DFT results

- AgAu2 [Pnma]: DFT-r2SCAN density of states at the Fermi level with spin-orbit coupling 0.27 per eV per atom
- TiSbTe4 [C2/m]: r2SCAN+rVV10 density of states at the Fermi level with spin-orbit coupling 0.50 per eV per atom